Computed values

With GGA-PBEsol, we obtain for neutral Al on the Ti site (AlTi) in TiCo5Al4 in P4/mmm (40-atom cell) a mean outward shift of the defect site's first shell of neighbours of 0.013 Å and a largest shift of a host atom of 0.021 Å.

With r²SCAN, we obtain for a neutral Zr vacancy defect (VZr) in Y2ZrO5 in C2/c (32-atom cell) (remark: doubtful: the cell, or its vacuum, may be too small for this result) a mean outward shift of the defect site's first shell of neighbours of 0.214 Å and a largest shift of a host atom of 1.101 Å.

With r²SCAN, we obtain for neutral In on the P site (InP) (site 6 of 8) in InGa5Al2P8 in Pm (32-atom cell) a mean outward shift of the defect site's first shell of neighbours of 0.191 Å and a largest shift of a host atom of 0.222 Å.

With r²SCAN, we obtain for a neutral Ga vacancy defect (VGa) (5-fold site) in Sc3In3Ga2N8 in Cm (48-atom cell) a mean outward shift of the defect site's first shell of neighbours of 0.255 Å and a largest shift of a host atom of 0.282 Å.

Calculations on a neutral As vacancy defect (VAs) (site 3 of 4) in Ga2AlAs3 in R3 (48-atom cell) with r²SCAN yield a mean outward shift of the defect site's first shell of neighbours of -0.166 Å and a largest shift of a host atom of 0.451 Å.

Calculations on a neutral W vacancy defect (Va(W)) (site 3 of 3) in W3VS7Te in P3m1 (36-atom cell) with r2SCAN+D3(BJ) yield a mean outward shift of the defect site's first shell of neighbours of 0.028 Å and a largest shift of a host atom of 0.329 Å.

With r²SCAN, we obtain for neutral B on the Al site (BAl) (site 1 of 2) in InAl2B2As5 in P1 (30-atom cell) a mean outward shift of the defect site's first shell of neighbours of -0.266 Å and a largest shift of a host atom of 0.277 Å.

With r²SCAN, we obtain for neutral Sc on the Ir site (ScIr) in ScIrNiIn in F-43m (32-atom cell) a mean outward shift of the defect site's first shell of neighbours of 0.112 Å and a largest shift of a host atom of 0.142 Å.

Calculations on neutral Zr on the Ti site (ZrTi) (site 3 of 3) in Zr2Ti3NbN6 in Pm (24-atom cell) with r²SCAN yield a mean outward shift of the defect site's first shell of neighbours of 0.060 Å and a largest shift of a host atom of 0.072 Å.

Calculations on a neutral Zn-on-Ga antisite in Zn3GaO4 in I-42m (32-atom cell) with r²SCAN yield a mean outward shift of the defect site's first shell of neighbours of 0.094 Å and a largest shift of a host atom of 0.095 Å.

With r²SCAN, we obtain for a neutral Ir vacancy defect (VIr) in IrCu2Al4 in Cmmm (28-atom cell) a mean outward shift of the defect site's first shell of neighbours of -0.030 Å and a largest shift of a host atom of 0.079 Å.

Calculations on a neutral As vacancy defect (VAs) (next to 6 Fe and 3 Ni) in FeNiAs in P31m (27-atom cell) with r²SCAN (remark: not the ground state) yield a mean outward shift of the defect site's first shell of neighbours of -0.302 Å and a largest shift of a host atom of 0.453 Å.

With r²SCAN, we obtain for a neutral Pd vacancy defect (VPd) in LaPdGa5 in P4/mmm (28-atom cell) a mean outward shift of the defect site's first shell of neighbours of -0.159 Å and a largest shift of a host atom of 0.160 Å.

Calculations on a neutral Fe-on-Ge antisite (site 3 of 3) in Y2FePt3Ge4 in P-4m2 (30-atom cell) with GGA-PBEsol (remark: doubtful) yield a mean outward shift of the defect site's first shell of neighbours of -0.050 Å and a largest shift of a host atom of 0.086 Å.

With r²SCAN, we obtain for a neutral Ni vacancy defect (VNi) in NiAlSn in F-43m (24-atom cell) a mean outward shift of the defect site's first shell of neighbours of -0.001 Å and a largest shift of a host atom of 0.109 Å.

Calculations on a neutral Ca vacancy defect (VCa) in CaY6Se8 in Fm-3m (60-atom cell) with r²SCAN yield a mean outward shift of the defect site's first shell of neighbours of -0.004 Å and a largest shift of a host atom of 0.070 Å.

With r²SCAN, we obtain for a neutral Cu vacancy defect (VCu) in Co4NiCu3 in R-3m (32-atom cell) a mean outward shift of the defect site's first shell of neighbours of -0.038 Å and a largest shift of a host atom of 0.054 Å.

Calculations on a neutral Ga vacancy defect (VGa) (4-fold site) in La2Ag4ZnGa3 in P-4m2 (30-atom cell) with r²SCAN yield a mean outward shift of the defect site's first shell of neighbours of -0.243 Å and a largest shift of a host atom of 0.301 Å.

With GGA-PBEsol, we obtain for a neutral O vacancy defect (Va(O)) (site 2 of 4) in Al2V2O7 in C2/c (44-atom cell) a mean outward shift of the defect site's first shell of neighbours of 0.102 Å and a largest shift of a host atom of 0.608 Å.

Calculations on a neutral Si vacancy defect (VSi) in KEuSiS4 in P21/m (28-atom cell) with GGA-PBEsol yield a mean outward shift of the defect site's first shell of neighbours of -0.411 Å and a largest shift of a host atom of 1.032 Å.

Calculations on a neutral Ba vacancy defect (VBa) in BaZnCr2O8 in R-3 (48-atom cell) with r²SCAN yield a mean outward shift of the defect site's first shell of neighbours of 0.070 Å and a largest shift of a host atom of 0.082 Å.

With r2SCAN+D3(BJ), we obtain for a neutral I vacancy defect (VI) (2-fold site) in AlBrI2 in Cm (36-atom cell) a mean outward shift of the defect site's first shell of neighbours of 1.128 Å and a largest shift of a host atom of 1.137 Å.

Calculations on a neutral Ga vacancy defect (VGa) (next to 3 As and 1 P) in Ga3Al4P6As in R3m (56-atom cell) with r²SCAN yield a mean outward shift of the defect site's first shell of neighbours of -0.106 Å and a largest shift of a host atom of 0.156 Å.

Calculations on neutral Bi on the Ca site (BiCa) in SrCaBi6 in P4/mmm (32-atom cell) with r²SCAN yield a mean outward shift of the defect site's first shell of neighbours of 0.009 Å and a largest shift of a host atom of 0.210 Å.